Computed values

| Formula | Case | Theory | Remark | (0/-1) charge transition level above the Ge VBM [eV] |
|---|---|---|---|---|
| interstitial H near the interface of GeO2 on Ge(110) | 1.8 Å into the amorphous GeO2 from interface 2, bonded to 1 O at charge +1, bonded to 1 O at charge -1 | HISS | one site in one model; a metastable level in HSE06; the H stays a proton, with its electrons on the stack's own atoms; the same calculation in HSE06 missed its lab check | 0.77 |